At the optB88-vdW level, GaInLa$_2$ (P4/mmm, No. 123) shows a N(E) within ~0.2 eV of E$_F$ of 0.607 states/eV per atom and a Fermi-surface average of v$_F$ of 3.161 10⁵ m/s.
According to r2SCAN+D3(BJ), Ti at the Zr position (Ti$_{\mathrm{Zr}}$) in Cs$_2$O$_3$Zr (Cmcm, No. 63) (1 in 6) has an energy of substitution of 0.49 eV.
According to DFT-LDA, the (100) face of AgHfZr (P4/nmm, No. 129) (7.7 Å film) has a calculated band-gap energy of 0.00 eV.
At the SevenNet-l3i5 (machine-learned potential) level, As$_4$Ni$_3$PdY$_4$ (Pmm2, No. 25) shows a bulk modulus K of 109 GPa.
According to r2SCAN meta-GGA, a neutral missing Br atom (v$_{\mathrm{Br}}$) (site 1 of 3) in Br$_4$CsGa (Pnma, No. 62) (24-atom cell) has a net spin magnetisation per cell of 1 μ_B and a highest spin magnetic moment among all atomic sites of 0.272 μ_B.
According to r2SCAN meta-GGA, a neutral Sc interstitial (Sc$_{\mathrm{i}}$) in Sc$_2$Se (P$\bar{3}$m1, No. 164) (27-atom cell, Se-rich) (remark: doubtful: a label or description may not fit the structure that was computed) has a formation energy E$_f$ of 3.81 eV.
At the MACE-MPA-0 (machine-learned potential) level, AlCo$_2$Fe$_2$ (R$\bar{3}$m, No. 166) shows a G$_{Hill}$ of 100.0 GPa, a polycrystalline Young's modulus (Hill) of 258.1 GPa, a c$_{11}$ of 368.4 GPa, a c$_{12}$ of 139.3 GPa, a c$_{13}$ of 108.7 GPa and a c$_{33}$ of 392.4 GPa.
According to rev-vdW-DF2, C$_2$Ge$_5$Sn$_3$ (Imm2, No. 44) has an aggregate shear-wave velocity V$_S$ of 2.374 km s⁻¹ and a Θ$_D$ (elastic) of 280.4 K.